harmonic transition-state theory on RPBE//rev-vdW-DF2 run on the reaction CH3CH(CH3)NC(CH2)NCH(CH3)CH3* → CH3CH(CH3)NCCH2* + CH3CH(CH3)N* on Si-terminated NiSi2(111) finished: log10 of the forward rate constant in s⁻¹ (200 °C) = 5.7, log10 of the forward rate constant in s⁻¹ (300 °C) = 7.1, log10 of the forward rate constant in s⁻¹ (400 °C) = 8.1, log10 of the backward rate constant in s⁻¹ (300 °C, per site at unit coverages) = 9.9
CCSD(T)//ωB97X-D3(BJ) run on loss of H⁻ from WH2Cl on gas-phase electron attachment to leave neutral WHCl (remark: not checked against measurements) finished: thermochemical threshold energy at 0 K = 2.21 eV